We ran AM05 on La2BiAs in P4/mmm (external pressure of 1 GPa) and found that its calculated band gap is 0.00 eV.